Simulation summary

the step with initial state cyclo[CCCH(O)CHCHCH]* and final state CCHCHCHCH(C)O* on Ru (10-11) was studied in harmonic transition-state theory on RPBE//rev-vdW-DF2, where its lg(k_fwd/s⁻¹) at 200 °C equals 3.4, its lg(k_fwd/s⁻¹) at 300 °C equals 5.1, its lg(k_fwd/s⁻¹) at 400 °C equals 6.3 and its log10(k_−1/s⁻¹), reverse step, T = 300 °C equals 1.3.